At the r2SCAN+rVV10 level, Al2TeS2 in I41md shows an ε<sub>s</sub> of 7.5.
At the DFT-r2SCAN level, CoMnP (112) in Pnma, orthorhombic shows a surface energy γ of 1.69 J m⁻².
At the r2SCAN+rVV10 level, beta-tellurium trioxide (temperature: 300) shows a r2SCAN Boltzmann-transport lattice thermal conductivity κ<sub>l</sub> along the best-conducting direction at 300 K of 84.42 W m-1 K-1, a mean κ<sub>lat</sub> at 300 K with no phonon–isotope scattering (r2SCAN phonon BTE) of 66.37 W m-1 K-1, a 4ph scattering rate Γ<sub>4ph</sub> normalised by the total rate for heat-carrying modes at 300 K (BTE with r2SCAN force constants) of 2.0 %, a phonon mean free path at 50% cumulative lattice thermal conductivity at 300 K (BTE, r2SCAN) of 99.0 nm, a BTE-calculated LTC along the a axis at 300 K using r2SCAN of 53.43 W m-1 K-1 and a b-axis κ<sub>l</sub> at T = 300 K obtained by solving the BTE with the r²SCAN functional of 53.43 W m-1 K-1.
At the DFT-r2SCAN level, Cu<sub>2</sub>S<sub>2</sub>SiTe<sub>2</sub>Zn in C2, monoclinic shows a bulk modulus B<sub>0</sub> of 69 GPa.